crystal; case; theory; remark; mean O 1s − In 3d core-level binding energy difference minus that of crystalline In2O3 [eV]; offset of the mean oxygen 1s minus gallium 2p binding-energy difference from the crystalline beta-Ga2O3 value [eV]; mean O 1s − Zn 2p core-level binding energy difference minus that of crystalline ZnO [eV]
non-crystalline InGaZnO4 formed by cooling at 270 kelvin per picosecond; non-defective cell, melt-quench realization 1; LAK ΔSCF on r2SCAN geometries; "such values missed their lab check; a learned potential made the glass"; 0.12; -0.23; -0.36